{"formula": "H2S on bare h-La2O3(0001)", "case": "coverage 0.83 per nm², reacted: split into SH (on La) and H (on O), 1 S-H bond opened", "xc": "r²SCAN+rVV10", "remark": "not checked against measurements; other products may be lower", "reactive adsorption energy from the gas (negative if exothermic) [eV]": -1.29}
{"formula": "amorphous AlOF", "case": "reaction Al(CO)* + CO(g) → Al(CO)2* at a top Al atom (originally bonded to 4 F and 2 O), in a rebuilt form of the surface, 1.39 nm² cell", "xc": "HSE06-D3(BJ)//r²SCAN+rVV10", "remark": "not checked against measurements; a state may be metastable; one site of one small amorphous model", "reaction energy of the ligand's uptake [eV]": 1.02}